Calculated properties

the aqueous half-reaction [Mn(OH)3(H2O)3] + H⁺ + e⁻ ⇌ [Mn(OH)2(H2O)3] + H2O was studied in r²SCAN-D4/SMD//B3LYP-D4 with no outer waters (remark: the same calculation in ωB97M-V/SMD missed its lab check; the method's mean absolute error on like measurements is 0.26 V), where its standard reduction potential E° versus the standard hydrogen electrode equals 0.04 V. Be on the C site in 4H-SiC in P6$_3$mc (on the quasi-cubic site of C, net spin 0 μB at charge +2 and 1 μB at charge +1, in a metastable form at charge +1) was studied in DD-r²SCAN (remark: it has rearranged away from the named sites; one charge is never the lowest (negative U); such values missed their lab check), where its energy released on relaxing charge state +2 from the equilibrium geometry of charge state +1 to its own equals 0.54 eV, its mean number of phonons emitted (Huang–Rhys factor) on relaxing in charge state +2 from the charge +1 geometry equals 12, its effective phonon energy at charge +2, +2/+1 configuration coordinate equals 39 meV, its energy released on relaxing charge state +1 from the equilibrium geometry of charge state +2 to its own equals 0.51 eV, its mean number of phonons emitted (Huang–Rhys factor) on relaxing in charge state +1 from the charge +2 geometry equals 12 and its effective phonon energy at charge +1, +2/+1 configuration coordinate equals 37 meV. the reaction CHOH* → HCO* + H* on Si-terminated MnP-type RhSi(011) (axes b < a < c) was studied in r²SCAN+rVV10//rev-vdW-DF2 (remark: not checked against measurements), where its ΔE$_r$ (each adsorbed species calculated separately) equals -0.45 eV. gaseous Al(iPr)3⁻ (doublet, anion of: triisopropylaluminium) was studied in ωB97X-D3(BJ), where its Al Hirshfeld charge equals 0.14 e, its Hirshfeld charge on each isopropyl ligand equals -0.38 e, its Hirshfeld spin on Al equals 0.68 and its Hirshfeld spin population on each isopropyl ligand equals 0.11. Within RPBE//rev-vdW-DF2, the tetragonal WSi$_2$(1 0 3) surface in I4/mmm (axes: 3.2 × 3.2 × 7.9 Å) (remark: not checked against measurements) is found to have a surface formation energy of 2.20 J m-2. an O vacancy with added NH near the interface of amorphous SiO2 on amorphous InGaZnO4 (model 2) (5.7 Å into the amorphous SiO2 from interface 1) was studied in HSE06 (remark: one site in one model; not checked against measurements), where its binding energy of NH at the defect relative to a free NH radical (positive if bound), same charge 0 before and after equals 5.83 eV, its binding energy relative to an isolated NH radical (positive if bound) with the Fermi level at the valence band maximum of amorphous InGaZnO$_4$ equals 2.54 eV, its binding energy E$_B$ w.r.t. an isolated NH radical (E$_F$ = (E$_C$ + E$_V$)/2 in a-InGaZnO$_4$, positive means bound) equals 5.17 eV and its NH binding energy referenced to the isolated radical (E$_F$ at the conduction band edge E$_C$ of amorphous InGaZnO$_4$, positive if favorable) equals 5.83 eV. Within transition-state theory on rev-vdW-DF2//r²SCAN+rVV10, bis(ethylcyclopentadienyl)ruthenium adsorbed on a full inhibitor layer of ethanol (bound by EtOH → C2H5O* + ½ H2; 6.7 per nm²), less one molecule per cell, on clean (100)-oriented TiN surface (1.78 nm² cell, gas at 10 Pa) (remark: not checked against measurements; its electronic state is in doubt; with estimated vibrations) is found to have a log10 of the equilibrium site occupancy (fraction of sites) by the intact molecule at 250 °C, neglecting reactions of -9.2. Within transition-state theory on r²SCAN+rVV10, the reaction O-H* + WCl5 → O-WCl4* + HCl on amorphous HfO$_2$ with 6.7 OH per 100 Å² of surface (1.19 nm² cell, gas at 10 Pa) (remark: this method missed its lab check on sticking probabilities; a higher saddle may lie on the way; one patch of a glass that a learned potential made; other bonds change too; the saddle may be that of another motion; with estimated vibrations) is found to have a log10 of the reverse rate constant in s⁻¹ at 250 °C of 12.6 and a log10 of the reaction probability at 250 °C of 0.0. Within HSE06 on r²SCAN+rVV10 geometries, a 6-layer stack of InSe in AbbA BccB CaaC AbbA BccB CaaC stacking (sites lettered from the bottom, anions in capitals) (remark: not checked against measurements; rough at this method's coarser settings) is found to have an electrostatic potential offset of layer 2 relative to layer 1 (averaged over each layer's atoms, layers labelled from the bottom) of 13.9 mV, an electrostatic potential offset of layer 3 relative to layer 2 (averaged over each layer's atoms, layers labelled from the bottom) of 1.7 mV, an electrostatic potential offset of layer 4 relative to layer 3 (averaged over each layer's atoms, layers labelled from the bottom) of 0.9 mV, an electrostatic potential offset of layer 5 relative to layer 4 (averaged over each layer's atoms, layers labelled from the bottom) of 0.3 mV and an electrostatic potential offset of layer 6 relative to layer 5 (averaged over each layer's atoms, layers labelled from the bottom) of -12.5 mV. Within B2GP-PLYP-D3(BJ)//ωB97X-D3(BJ), the gas-phase dissociative ionization e⁻ + Zr(NH2)2(NMe2) → Zr(NH2)(NMe2) + NH2⁺ + 2 e⁻ (remark: not checked against measurements; a ground state's spin is unsure) is found to have a 0 K thermochemical limit for the reaction of 15.63 eV. the gas-phase dissociative electron attachment e⁻ + SiMe(OMe)3 → SiMe(OMe)2 + OCH3⁻ was studied in r²SCAN-D4//ωB97X-D3(BJ) (remark: not checked against measurements), where its 0 K thermochemical limit for the reaction equals 3.51 eV. Within r²SCAN, the Si-vacancy pair ($\mathrm{Si_{Ga}}$–$\mathrm{V_{Ga}}$) in monoclinic ZnGaInO$_4$ in P2/m (Ga and Zn ordered in rows, charge -2, C1 symmetry, local vibrational mode: the highest of 4, mainly a stretch of O-Si) (remark: its lab check passed, but had no case like this) is found to have a harmonic vibrational frequency of 976 cm⁻¹, an ω$_{harm}$ (defect ²⁸Si → ³⁰Si) of 963 cm⁻¹ and a ¹⁸O-labelled mode wavenumber in the harmonic approximation (label replacing one ¹⁶O at 1.61 Å from the Si of the defect) of 949 cm⁻¹. Within rev-vdW-DF2//r²SCAN+rVV10, AlHMe2 adsorbed on Si(100)-(2×1), with one Cl on each dimer atom (coverage 0.85 per nm², intact) (remark: not checked against measurements; counts from the monomer, though the vapour can be largely dimers; at best metastable, as a reacted form is lower in r2SCAN+rVV10) is found to have an adsorption energy (negative if bound) of -0.36 eV. Within RPBE//PBE0-D3(BJ), the gas-phase reaction CH2CCHCCH → CH2CCCCH + H is found to have a heat of reaction, ΔH, at 298 K of 307.0 kJ mol⁻¹. Within HSE06-D3(BJ)//r²SCAN+rVV10, the reaction [C4H9S]* + MoCl5 → Cl* + [C4H9S]MoCl4 at a full inhibitor layer of butanethiol (bound by BuSH + OH* → C4H9S* + H2O; 5.7 per nm²) on wurtzite-structure (B4) CoO(0001) with 5.7 bridging OH per nm², standing in for the native oxide of cobalt (1.40 nm² cell) (remark: not checked against measurements; other bonds change too; the separated products may be too high) is found to have a reaction energy to the fully separated products, referenced to the separated reactants of -0.41 eV. Within rev-vdW-DF2//r²SCAN+rVV10, a neutral Sn atom on Ga's site in H-covered GaN(0001)-2×2 with N adatoms (1.05 nm² cell) (remark: r2SCAN+rVV10 missed its lab check; the dopant has lost some of that site's bonds; the polar slab has an unscreened field) is found to have an E$_{seg}$ (atomic layer 5 → 3, negative if favorable) of -0.79 eV.